LAK on r2SCAN geometries gives an O atom (bonded to 3 In and 1 Zn; 3.48 Å from the defect) at interstitial H (charge -1; as a hydroxyl; nearest metals Zn at 2.3 Å, Ga at 2.3 Å, In at 2.6 Å, Ga at 2.7 Å and Ga at 3.2 Å) in amorphous InGaZnO4 (remark: such values missed their lab check; a learned potential made the glass; it may ionize in a larger cell; metals trap two of the electrons, and in HSE06 such forms are almost never as stable as charge +1; includes a lasting rearrangement of the glass; the sign means little, as η is near 1) a quadrupole coupling C_Q of ¹⁷O of 2.52 MHz.